DFT results

## ErSiO [R-3m]
r2SCAN, Reuss's bound at 300 K results
r2SCAN Reuss-averaged bulk modulus at 300 K: 114.7 GPa

## Y2Ni2Hg intermetallic [Cmmm]
r2SCAN, Reuss's bound at 300 K results
r2SCAN Reuss-averaged bulk modulus at 300 K: 81.0 GPa

## chromium cobalt silicide CrCoSi [Pnma]
r2SCAN, Reuss's bound at 300 K results
r2SCAN Reuss-averaged bulk modulus at 300 K: 159.4 GPa

## Mn2Fe3Al4 intermetallic [P-3m1]
r2SCAN, Reuss's bound at 300 K results
r2SCAN Reuss-averaged bulk modulus at 300 K: 114.6 GPa